Calculated properties

Al5W (P6_322) was studied in r2SCAN, where its a-axis lattice constant equals 4.865 angstrom and its unit-cell edge length c equals 8.824 angstrom.
Within PBEsol, AlPb(100) surface (C2/m) (10.6 Å thick) is found to have a mean nearest-neighbour distance of 2.978 angstrom, a slab thickness d between the centres of the outermost atoms of 8.296 angstrom and a smallest interatomic separation of 2.847 angstrom.
Within r2SCAN, a two-dimensional crystal of NbOSe (P6_3mc) (N = 2 layers) (remark: doubtful) is found to have an E_vac − EF of 5.4 eV.
Within LDA, Ga6N5P (Cm) (remark: doubtful: it includes the strain energy of another functional's geometry) is found to have a ΔEf of -0.6 eV/atom.